- bare TiN(100) vs. amorphous SiO2 (4.1 OH nm⁻²), initial uptake of RuO4 after the inhibitor butylamine (100 Pa; a layer with a one-molecule gap in each cell wherever it stays), 10 Pa precursor partial pressure: transition-state theory on r²SCAN+rVV10 (no better than guessing on published processes) (remark: this method missed its lab check on sticking probabilities; first steps on ideal surfaces, not a film's selectivity; one patch of a glass that a learned potential made; the limits are for a further step that takes 1 s or no time; the slab has a lower form; this approach missed its lab check on selectivity; uptake on TiN(100) is rough) lower bound on log₁₀(r_TiN(100)/r_SiO2) at 150 °C 11.3, lower bound on log₁₀(r_TiN(100)/r_SiO2) at 250 °C 10.0, lower bound on log₁₀(r_TiN(100)/r_SiO2) at 350 °C 9.1, log10 of the TiN(100)/SiO2 uptake rate ratio, upper limit, at 150 °C 23.4, log10 of the TiN(100)/SiO2 uptake rate ratio, upper limit, at 250 °C 22.0, log10 of the TiN(100)/SiO2 uptake rate ratio, upper limit, at 350 °C 21.1